Compound; Space group; Functional; Coefficient of direct absorption for 589 nm light [per μm]
Rh₂NiK₂O₆; C2/m, No. 12; r2SCAN+U shifted to the HSE06 gap; 10
Ba2PuHfN4; P4mm; r2SCAN shifted to the HSE06 gap; 14
CrAgO₄; C2/m, No. 12; r2SCAN+rVV10 shifted to the HSE06 gap; 33
MnAgHF₆; P1, No. 1; r2SCAN+U shifted to the HSE06 gap; 26